Task: estimate the OFR2 result for Hf4Ti4BiAsSb2 (Amm2).
Answer: heat of formation -0.52 eV per atom

Task: estimate the r2SCAN result for La6GaFeO2 (Fm-3m) (remark: not the ground state).
Answer: heat of formation -1.25 eV per atom

Task: estimate the LDA result for orthorhombic HfPt₃Zr₄N₂ (Fmmm) (remark: doubtful: it includes the strain energy of another functional's geometry).
Answer: heat of formation -0.72 eV per atom

Q: What does optB88-vdW give for LuSc3In4 (I4/mmm) (remark: doubtful: it includes the strain energy of another functional's geometry)?
A: The heat of formation is -0.43 eV per atom.

Q: What does r2SCAN give for monoclinic Li₂InAlSeS₃ (Cm)?
A: The heat of formation is -1.27 eV per atom.

Q: What does r2SCAN give for Sr4Cd (Pm-3m)?
A: The heat of formation is -0.03 eV per atom.

Q: What does rSCAN give for orthorhombic Cu₂HgSnSe₂Te₂ (Fmm2) (remark: doubtful: it includes the strain energy of another functional's geometry)?
A: The heat of formation is -0.25 eV per atom.

Q: What does r2SCAN+rVV10 give for trigonal Ti₂TaAlC₂ (P3m1) (remark: doubtful: it includes the strain energy of another functional's geometry)?
A: The heat of formation is -0.87 eV per atom.

Q: What does r2SCAN+D3(BJ)+SOC give for orthorhombic Cd₂HgZnTe₂SeS (Pmm2)?
A: The heat of formation is -0.53 eV per atom.

Q: What does PBEsol give for Hf4AuSnN2 (P-6m2)?
A: The heat of formation is -1.17 eV per atom.

Q: What does MACE-MPA-0 (machine-learned potential) give for tetragonal Cs₂AgCl₇ (I4/mmm)?
A: The heat of formation is -1.09 eV per atom.

Task: estimate the MS0 result for orthorhombic PtPd₃ (Cmmm).
Answer: heat of formation -0.03 eV per atom

Task: estimate the HSE06 result for trigonal Al₂C (P3̄m1).
Answer: heat of formation 0.26 eV per atom

Task: estimate the PBEsol result for tetragonal BeZn₄Se₅ (I4̄m2).
Answer: heat of formation -0.68 eV per atom

Q: What does PET-MAD-S 1.6 (machine-learned potential) give for MgZr3 (Cmcm)?
A: The heat of formation is 0.06 eV per atom.

Q: What does PBEsol+D3 give for monoclinic AgZnSO₄F (C2/c)?
A: The heat of formation is -1.41 eV per atom.